At the DFT (r2SCAN) level, PbCdO$_{3}$ (lead cadmium oxide) (Pnma, #62) shows an electrons per atom (filled shells, Pb 6s) of 0.9, a band centre from the valence band top (filled shells, Pb 6s) of -6.69 eV, an electrons per atom (filled shells, Pb 6p) of 0.9, a band centre from the valence band top (filled shells, Pb 6p) of -3.10 eV, an electrons per atom (filled shells, Cd 4d) of 9.9 and a band centre from the valence band top (filled shells, Cd 4d) of -6.11 eV.
According to DFT (r2SCAN), Ba$_{3}$NaSi$_{23}$ silicon clathrate has an absorption of a small sphere in water (400 to 700 nm) of 6.7 μm²/μm³ and an absorption of a small sphere in water (700 to 1350 nm) of 10 μm²/μm³.
According to DFT (r2SCAN), GaRhNiLaP (P4/nmm, #129) has a field gradient Vzz (La) of 6.68 ×10²¹ V/m², a field gradient's asymmetry (La) of 0.00, a quadrupole coupling size (La) of 33.3 MHz, a highest NQR line (La) of 7.14 MHz, a field gradient Vzz (Ni) of 1.60 ×10²¹ V/m² and a field gradient's asymmetry (Ni) of 0.00.
At the DFT (r2SCAN) level, CaAu$_{3}$Ga$_{2}$ intermetallic (C2/m, #12) shows a states at Fermi level with spin-orbit coupling of 0.31 per eV per atom.
At the DFT (r2SCAN) level, Ti$_{3}$Rh$_{2}$Au intermetallic (P4/mmm, #123) shows an interband ε2 (3 eV) of 17 and an interband ε2 (5 eV) of 12.
At the DFT (r2SCAN) level, YMgPd4Ga2 (P4/mmm) shows an interband ε2 (0.5 eV) of 62, an interband ε2 (0.75 eV) of 23, an interband ε2 (1 eV) of 9.7, an interband ε2 (1.25 eV) of 7.6, an interband ε2 (1.5 eV) of 9.2 and an interband ε2 (2 eV) of 10.
At the DFT (r2SCAN) level, LaHf$_{5}$ intermetallic (P$\bar{6}$2m, #189) shows a permittivity at 633 nm (ε1) of -1.0 and a permittivity at 633 nm (ε2) of 27.
According to DFT (r2SCAN), CaMg$_{2}$OsH$_{8}$ (calcium magnesium osmium hydride) (P$\bar{3}$m1, #164) has a formation energy of -0.47 eV/atom.
According to DFT (r2SCAN), YMgZr$_{2}$N (yttrium magnesium zirconium nitride) (P4/mmm, #123) has a volume of 19.9 Å³/atom.
According to DFT (r2SCAN), KNaReH$_{9}$ (potassium sodium rhenium hydride) (Pnma, #62) has a mean Bader charge (K) of 0.85 e, a mean Bader charge (Na) of 0.87 e, a mean Bader charge (Re) of 1.21 e and a mean Bader charge (H) of -0.33 e.
At the r²SCAN+SOC level, Mg$_{9}$Si$_{5}$ (magnesium silicide) (R$\bar{3}$c, #167) shows a valence spin splitting of 0.00 meV, a valence spin splitting coefficient α of 0.00 eV Å, a conduction spin splitting of 0.00 meV and a conduction spin splitting coefficient α of 0.00 eV Å.
At the DFT (r2SCAN) level, Sc$_{2}$VInN (scandium vanadium indium nitride) (P4/mmm, #123) shows a wavelength (dip in reflectance) of 450 nm and a reflectance (dip in reflectance) of 43 %.